crystal; functional; result
the gas-phase ligand exchange PtF6 + BCl3 → PtClF5 + BCl2F; ωB97X-D3(BJ); "Pt-Cl distance (new bond in the first product) 2.23 Å; Pt-Cl Mayer bond order (new bond in the first product) 0.96; Hirshfeld charge on the Pt in the first product 0.91 e; B-F distance (new bond in the second product) 1.32 Å; B-F Mayer bond order (new bond in the second product) 1.27; Hirshfeld charge on the B in the second product 0.25 e"
the gas-phase protolysis Pt(MeCp)(CH3)Cl2 + HCl → Pt(MeCp)Cl3 + CH4; ωB97X-D3(BJ); "Pt-Cl distance (new bond in the first product) 2.31 Å; Pt-Cl Mayer bond order (new bond in the first product) 0.82; Hirshfeld charge on the Pt in the first product 0.52 e; H-C distance (new bond in the second product) 1.10 Å; H-C Mayer bond order (new bond in the second product) 1.00"
the gas-phase abstraction PtCl2(CO)2 + GeH3 → PtCl(CO)2 + GeH3Cl; ωB97X-D3(BJ); "Pt-Cl distance (reacting bond in the first reactant) 2.28 Å; Pt-Cl Mayer bond order (reacting bond in the first reactant) 0.81; Hirshfeld charge on the Pt in the first reactant 0.33 e"